Simulation summary

formula, system, theory, remark, result
"Si(100)-(2×1) with one OH and one H on each dimer, all OH on the same side of the dimer row", "etch step (*Si)2(*SiH)Si(OH) + HCl(g) → (*Si)2SiCl(OH) + *SiH2 (HCl breaking the Si-Si dimer bond), A = 1.18 nm² per surface cell", transition-state theory on HSE06-D3(BJ)//r²SCAN+rVV10, r2SCAN+rVV10 missed its lab check on barriers, "log10 of the rate per vacant site in s⁻¹ for barrier crossing from the gas phase, 1 Torr and 25 °C -7.6; log10 of the rate per vacant site in s⁻¹ for barrier crossing from the gas phase, 1 Torr and 250 °C -3.3; log10 of the rate per vacant site in s⁻¹ for barrier crossing from the gas phase, 1 Torr and 600 °C -0.9; log10 of the rate coefficient in s⁻¹ for crossing the activation barrier from the adsorbed state, 25 °C -5.5; log10 of the rate coefficient in s⁻¹ for crossing the activation barrier from the adsorbed state, 250 °C 2.3; log10 of the rate coefficient in s⁻¹ for crossing the activation barrier from the adsorbed state, 600 °C 6.5"
amorphous SiO₂ with a surface OH density of 4.1 nm⁻², "etch step (*O)SiF3 + MeOH(g) → *OH + SiF3(OCH3)(g) (MeOH breaking the last Si-O back bond; once the site has reacted with 2 HF), Si site, reactant r(Si-F) = 1.56, 1.57, 1.57 Å and r(Si-O) = 1.60 Å, rupture of the 1.60 Å bond, A_cell = 1.45 nm²", transition-state theory on HSE06-D3(BJ)//r²SCAN+rVV10 with a ωB97M-V cluster correction, "r2SCAN+rVV10 missed its lab check on barriers; one patch of a glass that a learned potential made; one site of one small amorphous model; the surface is metastable, as it has a lower form", "base-10 logarithm of the reaction rate in s⁻¹ per unoccupied site, starting from the gaseous reactant at 1 Torr and 25 °C -8.0; base-10 logarithm of the reaction rate in s⁻¹ per unoccupied site, starting from the gaseous reactant at 1 Torr and 250 °C -4.2; base-10 logarithm of the reaction rate in s⁻¹ per unoccupied site, starting from the gaseous reactant at 1 Torr and 600 °C -1.9; log₁₀[k(25 °C)/s⁻¹] for reaction from the adsorbed complex -6.5; log₁₀[k(250 °C)/s⁻¹] for reaction from the adsorbed complex 2.2; log₁₀[k(600 °C)/s⁻¹] for reaction from the adsorbed complex 6.8"